First-principles data

Crystal & Symmetry & Case & Functional & Remark & Result \\
\hline
RuSn2 & I4/mcm & (100) surface, 12.7 Å film & DFT-r2SCAN & - & mean nearest-neighbor separation 2.691 Å; slab thickness between the outermost nuclei 11.77 Å; minimum interatomic distance 2.622 Å \\
Ag3Au3Sn4Sb4 & P-1, no. 2 & - & PET-MAD-S 1.6 (machine-learned potential) & - & G_VRH 15.10 GPa; isotropic Young's modulus in the Voigt–Reuss–Hill (VRH) scheme 42.03 GPa; frequency of the highest optical mode at Γ in the computed cell 165.0 1/cm; Poisson's ratio (Voigt–Reuss–Hill average) 0.392; polycrystalline longitudinal sound velocity 3.063 km/s; transverse sound velocity vt of the polycrystalline aggregate 1.292 km/s \\
ScGaO3 & R3, no. 146 & Ti_Sc center (site 1 of 2), sublattice concentration 1/8 & DFT-PBEsol & - & total magnetic moment per cell 1 Bohr magnetons; largest on-site spin moment 0.561 Bohr magnetons \\
Yb2CoNi3Si4 & C222, no. 21 & - & DFT-r2SCAN & doubtful & YbNi2Si2–YbCo2Si2 mixing energy (I4/mmm endmembers as reference) 1.198 meV atom⁻¹ \\